We ran PBE on GeN8Si5 [R-3m, No. 166] and found that its mixing enthalpy with respect to Fd-3m Si3N4 and Fd-3m Ge3N4 is 38.76 meV atom⁻¹.

When spinel GeN4Si2 is calculated with revPBE+D3 (remark: doubtful: it includes the strain energy of another functional's geometry), the mixing enthalpy with respect to Fd-3m Si3N4 and Fd-3m Ge3N4 is -41.52 meV atom⁻¹.